Calculated properties

Crystal  Case  Functional  Remark  Calculated average energy of the Bi s in-gap band measured from the valence-band maximum [eV]  Calculated bottom of the Bi s in-gap level, above E<sub>VBM</sub> [eV]  Calculated E<sub>top</sub> − E<sub>VBM</sub> of the Bi s in-gap band [eV]  Occupation of the in-gap Bi s state [%]  Bi share of the in-gap Bi s level [%]
β-Ga2O3 (C2/m) with Bi on 4.17% of the Ga sites (1.6×10²¹ cm⁻³)  periodic array of neutral dopants, site beside 6 O, at the undoped r2SCAN lattice, site symmetry m, no spin-orbit coupling  r2SCAN meta-GGA  not checked against measurements  1.35  1.18  1.42  100  28